{"formula": "Hf2ZrS4Se2", "sg": "P3m1", "xc": "r2SCAN+D3(BJ)", "conduction-band effective mass [mₑ]": 0.60}
{"formula": "Mg2Cd3SSe4", "sg": "No. 44", "xc": "vdW-DF2", "conduction-band effective mass [mₑ]": 0.11}
{"formula": "K2MgZn2Se4", "sg": "No. 12", "xc": "LDA", "conduction-band effective mass [mₑ]": 0.18}
{"formula": "Ga3B2P5", "sg": "No. 44", "xc": "r2SCAN+rVV10", "conduction-band effective mass [mₑ]": 0.31}
{"formula": "AlInPSb", "sg": "No. 8", "xc": "r2SCAN+SOC", "remark": "doubtful", "conduction-band effective mass [mₑ]": 0.15}
{"formula": "CaGeF6", "sg": "No. 225", "xc": "LDA", "conduction-band effective mass [mₑ]": 0.67}
{"formula": "Cu2CaSiSe4", "sg": "No. 121", "xc": "TASK", "conduction-band effective mass [mₑ]": 0.22}
{"formula": "Ca3BAsO3", "sg": "No. 194", "xc": "PBEsol", "conduction-band effective mass [mₑ]": 0.26}
{"formula": "Ca2Ti2SnO8", "sg": "C2/m", "xc": "PBEsol", "remark": "doubtful", "conduction-band effective mass [mₑ]": 2.08}
{"formula": "Lu2NSeF", "sg": "No. 12", "xc": "r²SCAN", "remark": "doubtful", "conduction-band effective mass [mₑ]": 0.46}
{"formula": "CsIBr2", "sg": "R-3m", "xc": "r²SCAN", "conduction-band effective mass [mₑ]": 0.88}
{"formula": "Pb4AsI5", "sg": "No. 12", "xc": "rev-vdW-DF2", "conduction-band effective mass [mₑ]": 0.18}
{"formula": "HgSbOSe", "sg": "No. 5", "xc": "TM", "conduction-band effective mass [mₑ]": 0.31}
{"formula": "Ba2ScAlO5", "sg": "No. 74", "xc": "SCAN+rVV10", "conduction-band effective mass [mₑ]": 0.61}
{"formula": "NaAcPb2S4", "sg": "I4/mmm", "xc": "r²SCAN", "conduction-band effective mass [mₑ]": 0.19}
{"formula": "Pb2Sb2STe4", "sg": "No. 160", "xc": "LDA", "conduction-band effective mass [mₑ]": 0.27}
{"formula": "Cr4SeS7", "sg": "No. 8", "xc": "TASK", "conduction-band effective mass [mₑ]": 1.33}
{"formula": "Cd6TeS5", "sg": "No. 8", "xc": "GLLB-SC", "conduction-band effective mass [mₑ]": 0.17}
{"formula": "Cd2Sn2SSe3", "sg": "No. 156", "xc": "PBEsol", "conduction-band effective mass [mₑ]": 0.57}
{"formula": "ZnTl2Se4", "sg": "No. 111", "xc": "HSE06", "conduction-band effective mass [mₑ]": 0.10}
{"formula": "Rb2BaThS4", "sg": "No. 10", "xc": "r2SCAN+D3(BJ)-ATM+SOC", "conduction-band effective mass [mₑ]": 0.73}
{"formula": "MgCd3Te2S2", "sg": "No. 42", "xc": "r2SCAN+rVV10+SOC", "conduction-band effective mass [mₑ]": 0.16}
{"formula": "RaAuSeF", "sg": "No. 129", "xc": "mBJ", "conduction-band effective mass [mₑ]": 0.33}
{"formula": "Mg4SnSe5", "sg": "Immm", "xc": "optB88-vdW", "conduction-band effective mass [mₑ]": 0.30}